r2SCAN+rVV10 run on LaPaO4 in R-3m finished: formation energy = -4.1 eV per atom
Boltzmann equation in PET-MAD, on a structure that the potential relaxed and DFT didn't run on NaRhO2 in R-3m, temperature: 300, grain: 20 finished: mean lattice thermal conductivity at 300 K by the Boltzmann equation in a learned potential = 37.48 W/(m K), lattice thermal conductivity in its best direction at 300 K by the Boltzmann equation in a learned potential = 51.05 W/(m K), lattice thermal conductivity in its worst direction at 300 K by the Boltzmann equation in a learned potential = 10.33 W/(m K), ratio of the best direction's lattice thermal conductivity to the worst's at 300 K by the Boltzmann equation in a learned potential = 4.94, mean lattice thermal conductivity with one isotope of each element at 300 K by the Boltzmann equation in a learned potential = 37.50 W/(m K), mean width of the phonons, as a share of their frequency, at 300 K by the Boltzmann equation in a learned potential = 1.2 %